Calculated properties

DFT (r2SCAN) predicts that Ta in place of Ni at the Σ = 9 (221) symmetric tilt grain boundary (tilt axis [1-10]) in CsCl-type NiAl (solute swapped for a Ni atom 2.8 Å from the plane of the boundary, one per 0.74 nm² of boundary area) (remark: not checked against measurements) has a bulk-to-segregation-site energy difference for the solute, substitutional in bulk NiAl as reference (negative = exothermic segregation) of -0.36 eV.

hybrid DFT (HSE06) gives an Al atom (bonded to 4 O at 1.75 to 1.94 Å and 1 Al at 2.67 Å; 2.7 Å from the defect's centre; 5.3 Å into the amorphous Al2O3 from the interface) at an O vacancy (charge -2; 5.2 Å into the amorphous Al2O3 from the interface) in a stack of amorphous Al2O3 on an amorphous SiO2 substrate (remark: one small model of the interface) a ground-state Al partial charge from intrinsic atomic orbitals of 1.02 e.

DFT (r2SCAN) predicts that rhodium substituting for phosphorus (RhP) in molybdenum phosphide (space group P-6m2) has a net Bader charge of rhodium of -0.60 e, an atomic magnetic moment of rhodium of 0 Bohr magnetons, a relaxation volume of 5.0 Å3, a minimum Rh-Mo distance of 2.55 Å and a minimum Rh-P distance of 3.08 Å.

hybrid DFT (HSE06) predicts that a Si dangling bond (backed by three Si, a centre of the Pb family) with B in place of the Si near the interface of SiO2/Si0.75Ge0.25(110) strained to Si (Si0.75Ge0.25 side of interface 2, d = 0.8 Å) (remark: one site in one model) has a M_tot (spin) for charge state 0 of 0.00 Bohr magnetons, a nearest-neighbour distance of the B atom (B–Si), q = 0 of 2.024 Å and an IAO-based partial atomic charge on B at total charge 0 of -0.54 e.

DFT (r2SCAN) gives Cl trapped at a vacancy of Hf in HfN (space group Fm-3m) (Cl next to 6 N and 4 Hf, including the vacancy's formation, Cl taken from Cl2 gas, removed Hf referred to the pure element) (remark: not checked against measurements) an E_sol (no ZPE) of 4.75 eV and a ZPE-corrected solution energy of 4.79 eV.

RPBE on r²SCAN geometries gives vacancy-assisted rhenium migration in molybdenum mononitride (space group Pnma) (on the Mo site, paired with a V_Mo, axes b < c < a, rich limits from the pure elements or spontaneous vacancy formation, competing phases ignored) (remark: the same calculation in r2SCAN missed its lab check; the perfect host can distort, which makes this less sure; diffusion in real samples may be far faster) a diffusion activation energy at the equilibrium vacancy concentration under Mo-rich conditions of 3.03 eV and a diffusion activation energy at the equilibrium vacancy concentration under N-rich conditions of 2.59 eV.

LAK on r²SCAN geometries gives an O atom (bonded to 4 In; 3.56 Å from the defect) at an O vacancy holding one H (charge +1; as H on metal; the missing O was bonded to 3 In and 1 Zn; nearest metals In at 1.8 Å, In at 2.0 Å, Zn at 2.2 Å, In at 2.4 Å and In at 3.4 Å) in non-crystalline In-Zn oxide of metal composition In:Zn = 5:1 (remark: such values missed their lab check; a learned potential made the glass; includes a lasting rearrangement of the glass) an electric quadrupole coupling constant C_Q of the O-17 nucleus of -1.14 MHz.

DFT (r2SCAN) predicts that an O atom (bonded to 1 Ga and 3 Zn; 3.21 Å from the defect) at interstitial H (charge -1; as H on metal; nearest metals Zn at 1.6 Å, Ga at 2.6 Å, Zn at 2.7 Å, Zn at 3.0 Å and Ga at 3.0 Å) in non-crystalline Ga-Zn oxide of metal composition Ga:Zn = 1:5 (remark: not checked against measurements; a learned potential made the glass; usually not the lowest form at this charge; includes a lasting rearrangement of the glass; without the cell's charged background, about 0.2 eV higher per unit of positive charge; with the core hole its sign may differ) has a ΔE_B(O 1s, initial state) with respect to the pristine-film O average of 0.63 eV and a defect-induced initial-state shift in the O 1s binding energy of the same atom of 0.03 eV.

HSE06 on r²SCAN geometries predicts that a knocked-on fluorine atom in aluminium fluoride (176-atom α-AlF3 supercell at 0 K, 2-fold Al-coordinated recoil atom, direction ≈ [11-20] + 3°, 39° to the nearest bond, b = 0.2 Å for the F atom 4.8 Å ahead, one trajectory, T_recoil = 22.6 eV) (remark: not checked against measurements) has an E_stored (relaxed defect configuration) of 5.58 eV.

DD-RSH-CAM predicts that iron substituting for lead (FePb) in ordered PbZr0.5Ti0.5O3 (space group R3m) (site 3a, first coordination shell 9 × O, average site–O distance 2.77 Å) (remark: a lower state may be missing; a further charge may be stable; this method missed its lab check) has a highest stable charge q of 3 e.

r²SCAN on HSE06 geometries predicts that hafnium substituting for lanthanum neighboring strontium substituting for lanthanum (HfLa–SrLa) in hexagonal lanthana (space group P-3m1) (charge +1, spin 1/2, about C1 symmetry, nucleus: La with 8 O at 2.34 to 2.86 Å, 2.81 Å from the atom with the most spin) (remark: a lower, rearranged state exists; the isotropic part lacks core polarization) has a ¹³⁹La isotropic hyperfine coupling constant of -15.0 MHz and a b(¹³⁹La) (A∥ = a_iso + 2b) of -1.23 MHz.

DFT (PBEsol) gives polar o-ZrO2 co-doped with cation-site Y (3.12%) and anion-site H (1.56%) (no applied stress, one quasirandom Zr31YO63H supercell, single-domain homogeneous reversal, Pbcm-mediated, O crossing from one side of the cation planes to the other) (remark: the same calculation in r2SCAN+rVV10 missed its lab check; real films switch at far lower fields) an intrinsic switching field from the maximum slope of the energy path, forward of 14.2 MV/cm and an intrinsic switching field from the maximum slope of the energy path, backward of 14.2 MV/cm.

r²SCAN on HSE06 geometries gives sulfur substituting for carbon neighboring a carbon vacancy defect (SC–VC) in 4H-silicon carbide (4H polytype, charge +1, spin 1/2, on the hexagonal site of C and the quasi-cubic site of C, about Cs symmetry, nucleus: S with 4 Si at 2.15 to 2.44 Å, part of the defect, 3.48 Å from the atom with the most spin) (remark: the isotropic part lacks core polarization) a ³³S Fermi contact hyperfine coupling of -6.52 MHz and an anisotropic ³³S hyperfine parameter b (A∥ = a + 2b) of -0.26 MHz.

RPBE-D3(0) on r²SCAN+rVV10 geometries predicts that one O2 molecule on suspended graphene containing a double vacancy whose 4 edge atoms are replaced by O (activated complex for permeation) has a total magnetic moment of 2 Bohr magnetons.

r²SCAN ΔSCF on r²SCAN+rVV10 geometries predicts that a C atom (in a molecule with no bond to the surface; bonded to 2 H and 2 C; one of 2 alike) of intact adsorbed 3-hexyne on hydroxyl-terminated α-Al2O3(0001) at a bridging OH coverage of 15.3 nm⁻² (θ = 0.73 nm⁻²) (remark: not checked against measurements) has a core-level C 1s binding-energy shift (relative to C bonded to 2 H and 2 C in gaseous hexyne) of -1.03 eV, an initial-state part of the C 1s shift (relative to C bonded to 2 H and 2 C in gaseous hexyne) of -0.17 eV and a final-state (screening) part of the C 1s shift (relative to C bonded to 2 H and 2 C in gaseous hexyne) of -0.86 eV.

detailed balance with unit sticking on rev-vdW-DF2 gives Ru(dmpd)2 adsorbed on Ru(0001) (dmpd: 2,4-dimethylpentadienyl) (remark: this method missed its lab check on binding energies) a log₁₀ of the desorption rate coefficient in s⁻¹ at 200 °C of 1.4, a log₁₀ of the desorption rate coefficient in s⁻¹ at 300 °C of 4.2 and a log₁₀ of the desorption rate coefficient in s⁻¹ at 400 °C of 6.2.